DFT results

With r2SCAN, we obtain for the recoil ejection of F from the surface of Si(100)-(2×1), with one H on each dimer atom, then modified (H replaced by F: 1.7 per nm²) (kick along the outward normal to the F atom, which has 1 F-Si bond to the surface and is outermost, 1.18 nm² cell at 0 K) (remark: this method missed its lab check on differences between elements' cohesive energies) an unrelaxed removal energy of neutral F (all atoms fixed) of 5.82 eV.
Calculations on the recoil ejection of Cl from the surface of Si0.5Ge0.5(100)-(2×1), with one H on each dimer atom, then modified (added HCl: 4.9 per nm²) (kick along the outward normal to the Cl atom, which has 1 Cl-Si bond to the surface and is outermost, 1.22 nm² cell at 0 K) with r2SCAN+rVV10 on r2SCAN geometries (remark: not checked against measurements) yield an unrelaxed removal energy of neutral Cl (all atoms fixed) of 4.53 eV.